Simulation summary

HSE06 on r2SCAN+rVV10 geometries gives a free-standing (010) film of 6 cation layers cut from non-polar orthorhombic (Pbcn) ZrO2 (indexed on a 5.0 × 5.6 × 5.2 Å cell, with 2 H2O taken up on each face per 26 Å² cell) (remark: not checked against measurements; the Pbcn crystal isn't quite a minimum; it may have no barrier to the lower form; sensitive to the arrangement of H; only metastable; the k-mesh can miss a band edge) a mean ionization potential (IP) of the top and bottom surfaces of 7.07 eV, an average electron affinity (EA) of the top and bottom surfaces of 1.02 eV and a calculated bandgap energy (counting any surface states) of 6.05 eV.
r2SCAN+rVV10 gives a substrate-free Hf0.5Zr0.5O2 film with a thickness of 10 cation layers, cut parallel to the (111) plane of the polar Pca21 crystal (1 × (F⁻ adsorbate on the positive side, substitutional F at an O site on the negative side) per 45 Å² cell, Hf and Zr occupying alternate planes, polar along c) (remark: the same calculation in HSE06 missed its lab check; the k-mesh can miss a band edge) an ionization energy (IE) from the bulk VBM at the face with positive polarization charge of 7.81 eV and a bulk-based ionization potential (IP) of the negative polar face of 6.98 eV.